DFT results

Calculations on the (0 0 1) surface of VB3 (C2/m, monoclinic) (11.0 Å thick film) with BLYP yield a near-Fermi-level density of states (DOS, window half-width ≈ 0.2 eV) of 0.488 states/eV per atom.